First-principles data

formula; case; functional; remark; result
reaction chd* → cyclo[CH2CHCHCHCHCH]* + H* on Si-terminated tetragonal MoSi2(112); chd: 1,3-cyclohexadiene; r2SCAN+rVV10//rev-vdW-DF2; the same calculation in rev-vdW-DF2 missed its lab check; "activation barrier from the adsorbed reactant 1.53 eV; energy of the transition state relative to the gas-phase reactant -0.61 eV"
dissociation of Al(N(CH₃)₂)3Br* into Al(N(CH₃)₂)2Br* and N(CH₃)₂* on Al-terminated Al₃Ta(110); -; r2SCAN+rVV10//rev-vdW-DF2; "the same calculation in rev-vdW-DF2 missed its lab check; the barrier may be too low, as DFT didn't follow the whole path"; activation barrier from the adsorbed reactant 0.30 eV
reaction W((CH3)3CN)2(N(CH3)2)2* → W(CH3C(CH2)(CH3)N)((CH3)3CN)(N(CH3)2)2* + H* on W(110); -; optB88-vdW//rev-vdW-DF2; the same calculation in rev-vdW-DF2 missed its lab check; "activation barrier from the adsorbed reactant 0.64 eV; energy of the transition state relative to the gas-phase reactant -3.97 eV"
acac detachment on Al/Co-terminated CoAl(110) (Al(CH₃CH(CH₂)CH₃)(acac) → Al(CH₃CH(CH₂)CH₃) + acac, all species adsorbed); acac: acetylacetonate; optB88-vdW//rev-vdW-DF2; "the same calculation in rev-vdW-DF2 missed its lab check; the program warned about an electronic state; the saddle has no imaginary mode on a rigid slab; DFT didn't follow the whole path"; activation barrier from the adsorbed reactant 0.91 eV
*CH₃C(CH₂)O → *CH₃C(CH)O + *H over Mo(110); -; optB88-vdW//rev-vdW-DF2; the same calculation in rev-vdW-DF2 missed its lab check; activation barrier from the adsorbed reactant 0.47 eV
surface reaction COOH(ad) → CO(ad) + OH(ad) on Si-terminated TiSi₂(021) (C49 phase, axis order a < c < b); -; r2SCAN+rVV10//rev-vdW-DF2; the same calculation in rev-vdW-DF2 missed its lab check; activation barrier from the adsorbed reactant 0.95 eV
Ti(NH₃)Br₃* → TiBr₃* + NH₃* on N/Ti-terminated TiN(100); -; r2SCAN+rVV10//rev-vdW-DF2; the same calculation in rev-vdW-DF2 missed its lab check; activation barrier from the adsorbed reactant 0.78 eV
formation of cyclo[CH₂CH₂CH₂CH₂CH₂CH]* and H* from cyclo[CH₂CH₂CH₂CH₂CH₂CH₂]* on the Ni(111) facet; -; r2SCAN+rVV10//rev-vdW-DF2; the same calculation in rev-vdW-DF2 missed its lab check; "activation barrier from the adsorbed reactant 0.82 eV; energy of the transition state relative to the gas-phase reactant 0.09 eV"
the reaction Al(C2H5)Cl* → Al(C2H5)* + Cl* on Al/Sc-terminated Al3Sc(111); -; optB88-vdW//rev-vdW-DF2; the same calculation in rev-vdW-DF2 missed its lab check; activation barrier from the adsorbed reactant 0.20 eV
the reaction SiH2Cl* → SiH2* + Cl* on Ni-terminated δ-Ni2Si(100) (axes b < a < c); -; optB88-vdW//rev-vdW-DF2; the same calculation in rev-vdW-DF2 missed its lab check; activation barrier from the adsorbed reactant 0.41 eV
*CH₃CH₂CH₃ → *CH₃CH₂CH₂ + *H over Ru(10-15); -; rev-vdW-DF2; this method missed its lab check; "activation barrier from the adsorbed reactant 0.47 eV; energy of the transition state relative to the gas-phase reactant -0.20 eV"
reaction MoHCp2* → MoCp2* + H* on Mo/N-terminated β-Mo2N(001); -; RPBE//rev-vdW-DF2; -; activation barrier from the adsorbed reactant 0.33 eV
the reaction Co(CH2CHCH2)* → Co* + CH2CHCH2* on Co/Si-terminated CoSi(100) precovered with 15.4 Si per nm²; 1.17 nm² cell; rev-vdW-DF2; "this method missed its lab check on clean surfaces' barriers; the surface itself rearranges; the layer rearranges into a higher form than its reference, and a lower one may exist"; "activation barrier from the adsorbed reactant 0.91 eV; reverse activation barrier from the separately adsorbed products 2.17 eV; energy of the transition state less that on the clean surface, both relative to the gas -1.11 eV"
the reaction CH2CHCH* → CHCHCH* + H* on Si-terminated NiSi2(111); -; optB88-vdW//rev-vdW-DF2; the same calculation in rev-vdW-DF2 missed its lab check; activation barrier from the adsorbed reactant 1.24 eV
Al(N(CH₃)₂)Cl₂* → AlCl₂* + N(CH₃)₂* on the Al-terminated Al₃Ti(110) surface; -; RPBE//rev-vdW-DF2; -; "activation barrier from the adsorbed reactant 0.85 eV; energy of the transition state relative to the gas-phase reactant -0.44 eV"
CHNH₂* → NH₂* + CH* on Al-terminated γ-TiAl(110); -; r2SCAN+rVV10//rev-vdW-DF2; "the same calculation in rev-vdW-DF2 missed its lab check; the slab's lower magnetic state isn't used"; activation barrier from the adsorbed reactant 0.53 eV